Compound & Space group & System & Method & Remark & Surface energy [J/m²] \\
\hline
manganese diboride & #191 & (11$\bar{2}$0)-oriented surface, 7.5-Å-thick slab & DFT-PBE & not the ground state & 2.25 \\